Simulation summary

With DFT-PBE, we obtain for Nd₂SbO₂ [#139] ((110) biaxial strain, ε = -1%) a volume per atom of 21.2 Å³/atom.